NbBiBr (P3m1) by rev-vdW-DF2 → calculated electronic band gap 0.00 eV
Ca₂CrO₄ (No. 139), +1.5% biaxial strain in the (001) plane by DFT (PBE) → calculated electronic band gap 0.00 eV
NaAuHg (No. 187) by r2SCAN meta-GGA → calculated electronic band gap 0.00 eV
2H-GaCuO₂ (No. 194), at 3 GPa by BLYP → calculated electronic band gap 0.94 eV [experimental value: GaCuO2 (delafossite) at ambient pressure: optical gap 3.6 eV (direct absorption edge)]